With rev-vdW-DF2, we obtain for pseudomorphic Fe on Re(0001) (remark: the same calculation in r2SCAN+rVV10 missed its lab check on wetting) a layer 1 addition energy per atom, relative to the equilibrium bulk metal (negative: wets) of 0.26 eV, a differential formation energy per atom of monolayer 2 (reference: unstrained bulk metal) of 0.02 eV, a differential formation energy per atom of monolayer 3 (reference: unstrained bulk metal) of 0.29 eV, an energy per unit area to cover the bare substrate with one monolayer taken from the bulk metal of 0.63 J/m2, an energy released per atom on forming the first monolayer from free gas-phase atoms (positive if exothermic) of 4.77 eV and an energy per atom to bury the first monolayer beneath the top substrate layer of 0.17 eV.